C12H12CuN2O6S (No. 15) was studied in r2SCAN+rVV10, where its average QTAIM atomic volume of N equals 13.2 Å3, its average QTAIM atomic volume of H equals 4.6 Å3, its average QTAIM atomic volume of Cu equals 9.9 Å3, its average QTAIM atomic volume of C equals 10.1 Å3, its average QTAIM atomic volume of O equals 16.5 Å3 and its average QTAIM atomic volume of S equals 3.7 Å3.
Within r²SCAN, Al4InPt3Sr2 (No. 115) is found to have an average QTAIM atomic volume of Sr of 18.2 Å3, an average QTAIM atomic volume of Pt of 35.2 Å3, an average QTAIM atomic volume of In of 25.8 Å3 and an average QTAIM atomic volume of Al of 9.7 Å3.
C18H12F4MnN2O6 (No. 2) was studied in r2SCAN+rVV10, where its average QTAIM atomic volume of N equals 14.7 Å3, its average QTAIM atomic volume of H equals 4.3 Å3, its average QTAIM atomic volume of Mn equals 10.3 Å3, its average QTAIM atomic volume of C equals 8.7 Å3, its average QTAIM atomic volume of O equals 17.0 Å3 and its average QTAIM atomic volume of F equals 15.5 Å3.
AgGeInS3 (No. 63) was studied in r²SCAN, where its average QTAIM atomic volume of Ag equals 21.9 Å3, its average QTAIM atomic volume of In equals 14.8 Å3, its average QTAIM atomic volume of Ge equals 18.1 Å3 and its average QTAIM atomic volume of S equals 25.2 Å3.
Within r2SCAN+U, AsF6NiRb (No. 143) is found to have an average QTAIM atomic volume of Rb of 27.0 Å3, an average QTAIM atomic volume of Ni of 9.4 Å3, an average QTAIM atomic volume of As of 12.7 Å3 and an average QTAIM atomic volume of F of 15.4 Å3.
BaGaPdPt (No. 160) was studied in r²SCAN, where its average QTAIM atomic volume of Ba equals 27.8 Å3, its average QTAIM atomic volume of Pd equals 22.9 Å3, its average QTAIM atomic volume of Pt equals 26.3 Å3 and its average QTAIM atomic volume of Ga equals 17.3 Å3.
Mg2Pd3Sn3 (No. 193) was studied in r²SCAN, where its average QTAIM atomic volume of Mg equals 6.0 Å3, its average QTAIM atomic volume of Pd equals 24.5 Å3 and its average QTAIM atomic volume of Sn equals 23.9 Å3.
Within r²SCAN, Ge2SnY (No. 123) is found to have an average QTAIM atomic volume of Y of 15.7 Å3, an average QTAIM atomic volume of Sn of 25.0 Å3 and an average QTAIM atomic volume of Ge of 23.4 Å3.
Within r²SCAN, K3(B12H12)Br (R-3m) is found to have an average QTAIM atomic volume of K of 22.2 Å3, an average QTAIM atomic volume of B of 6.7 Å3, an average QTAIM atomic volume of H of 10.7 Å3 and an average QTAIM atomic volume of Br of 43.2 Å3.
Ca2Fe2O5 (No. 46) was studied in r2SCAN+U, where its average QTAIM atomic volume of Ca equals 11.7 Å3, its average QTAIM atomic volume of Fe equals 8.6 Å3 and its average QTAIM atomic volume of O equals 14.2 Å3.
CrFe2V5 (No. 139) was studied in r²SCAN, where its average QTAIM atomic volume of V equals 11.6 Å3, its average QTAIM atomic volume of Cr equals 14.1 Å3 and its average QTAIM atomic volume of Fe equals 14.9 Å3.
Nb3W13 (No. 38) was studied in r²SCAN, where its average QTAIM atomic volume of Nb equals 13.8 Å3 and its average QTAIM atomic volume of W equals 16.8 Å3.
Within r²SCAN, Zr2CuZn16 (R3m) is found to have an average QTAIM atomic volume of Zr of 16.6 Å3, an average QTAIM atomic volume of Cu of 14.2 Å3 and an average QTAIM atomic volume of Zn of 14.3 Å3.
Within r²SCAN, HfMg5Sc4 (No. 123) is found to have an average QTAIM atomic volume of Sc of 17.9 Å3, an average QTAIM atomic volume of Mg of 21.7 Å3 and an average QTAIM atomic volume of Hf of 47.6 Å3.
CsReF8 (P4/nmm) was studied in r²SCAN, where its average QTAIM atomic volume of Cs equals 34.7 Å3, its average QTAIM atomic volume of Re equals 7.5 Å3 and its average QTAIM atomic volume of F equals 14.4 Å3.
Cl5H11N3V (No. 62) was studied in r2SCAN+U+rVV10, where its average QTAIM atomic volume of V equals 9.2 Å3, its average QTAIM atomic volume of N equals 15.0 Å3, its average QTAIM atomic volume of H equals 3.0 Å3 and its average QTAIM atomic volume of Cl equals 30.1 Å3.